Calculated properties

Pb2Hg2Zn3Te7 (No. 160) was studied in PBEsol, where its hole conductivity effective mass (directional harmonic mean) equals 0.454 m0. Within r2SCAN+rVV10, ordered Cd0.5Zn0.5AlInO4 (No. 8) (remark: doubtful) is found to have a hole conductivity effective mass (directional harmonic mean) of 1.464 m0. Within PBEsol, Hf2TiSiC4 (No. 156) is found to have a hole conductivity effective mass (directional harmonic mean) of 2.956 m0, a Hill shear modulus of 45.75 GPa, an aggregate Young's modulus Y (VRH) of 125.7 GPa, an elastic tensor component C11 of 243.4 GPa and an elastic tensor component C12 of 121.8 GPa. Li4NCl (R-3m) (+0.5% biaxial strain in the (0001) plane) was studied in PBEsol (remark: doubtful), where its hole conductivity effective mass (directional harmonic mean) equals 0.965 m0. Within PBEsol, CsRbPdH2 (No. 160) is found to have a hole conductivity effective mass (directional harmonic mean) of 3.295 m0, a Hill shear modulus of 4.39 GPa, an aggregate Young's modulus Y (VRH) of 11.80 GPa, an elastic tensor component C11 of 18.89 GPa and an elastic tensor component C12 of 11.79 GPa. Within PBEsol, Al2GeS (I-42d) is found to have a hole conductivity effective mass (directional harmonic mean) of 0.537 m0. Y3Lu3WO12 (R3) was studied in PBEsol (remark: doubtful), where its hole conductivity effective mass (directional harmonic mean) equals 2.154 m0. Within r2SCAN, KLiCdO2 (No. 156) is found to have a hole conductivity effective mass (directional harmonic mean) of 1.079 m0. Within r2SCAN, LiCdTeI (No. 160) (remark: doubtful) is found to have a hole conductivity effective mass (directional harmonic mean) of 0.316 m0. Within r2SCAN, CsRbN3I (No. 90) (remark: doubtful) is found to have a hole conductivity effective mass (directional harmonic mean) of 3.995 m0. AgMg2InO4 (I-42m) was studied in SCAN+rVV10 (remark: doubtful), where its hole conductivity effective mass (directional harmonic mean) equals 2.254 m0. Within PBEsol, Ba2TiSnS6 (R-3) is found to have a hole conductivity effective mass (directional harmonic mean) of 0.449 m0, a Hill shear modulus of 21.79 GPa, an aggregate Young's modulus Y (VRH) of 59.23 GPa, a maximum phonon frequency at Γ (simulation cell) of 371.6 1/cm, a ν_H of 0.359 and a longitudinal sound velocity v_l (polycrystalline) of 4.674 km/s.